{"formula": "Ga3AlSb4", "sg": "I-42m", "xc": "an independent-particle absorption spectrum (r2SCAN+rVV10, shifted to HSE06's gap)", "photovoltaic efficiency limit for an absorber thickness of 100 nm [%]": 16.5, "Δn(589 nm)": 0.007, "index of refraction at 589 nm": 4.63, "calculated blueshift of the optical absorption onset from the electronic band gap [eV]": 0.15}
{"formula": "AlSb", "sg": "F-43m", "xc": "an independent-particle absorption spectrum (r2SCAN+rVV10, shifted to HSE06's gap)", "photovoltaic efficiency limit for an absorber thickness of 100 nm [%]": 6.4, "Δn(589 nm)": 0.000, "index of refraction at 589 nm": 3.69, "calculated blueshift of the optical absorption onset from the electronic band gap [eV]": 0.61, "measured": "refractive index 3.4 (approximate)"}
{"formula": "Ba4Sb2ICl", "sg": "R-3m", "xc": "an independent-particle absorption spectrum (r2SCAN+rVV10, shifted to HSE06's gap)", "photovoltaic efficiency limit for an absorber thickness of 100 nm [%]": 22.7, "Δn(589 nm)": 0.146, "index of refraction at 589 nm": 2.86, "calculated blueshift of the optical absorption onset from the electronic band gap [eV]": 0.11}
{"formula": "Ba3NbSb3O", "sg": "No. 62", "xc": "an independent-particle absorption spectrum (r2SCAN+rVV10, shifted to HSE06's gap)", "photovoltaic efficiency limit for an absorber thickness of 100 nm [%]": 24.5, "Δn(589 nm)": 0.188, "index of refraction at 589 nm": 2.87, "calculated blueshift of the optical absorption onset from the electronic band gap [eV]": 0.16}
{"formula": "SnSb2Te4", "sg": "No. 166", "xc": "an independent-particle absorption spectrum (r2SCAN+rVV10, shifted to HSE06's gap)", "photovoltaic efficiency limit for an absorber thickness of 100 nm [%]": 10.7, "Δn(589 nm)": 0.275, "index of refraction at 589 nm": 4.32, "calculated blueshift of the optical absorption onset from the electronic band gap [eV]": 0.16}
{"formula": "Ge2TeSe", "sg": "R3m", "xc": "r2SCAN with independent particles and HSE06's gap", "photovoltaic efficiency limit for an absorber thickness of 100 nm [%]": 22.7}
{"formula": "SnSbTe2Cl", "sg": "No. 160", "xc": "an independent-particle absorption spectrum (r2SCAN+rVV10, shifted to HSE06's gap)", "photovoltaic efficiency limit for an absorber thickness of 100 nm [%]": 30.0, "Δn(589 nm)": 1.149, "index of refraction at 589 nm": 5.59, "calculated blueshift of the optical absorption onset from the electronic band gap [eV]": 0.02}
{"formula": "Cu2MoSe4", "sg": "No. 121", "xc": "an independent-particle absorption spectrum (r2SCAN+rVV10, shifted to HSE06's gap)", "photovoltaic efficiency limit for an absorber thickness of 100 nm [%]": 16.5, "Δn(589 nm)": 0.149, "index of refraction at 589 nm": 4.21, "calculated blueshift of the optical absorption onset from the electronic band gap [eV]": 0.29}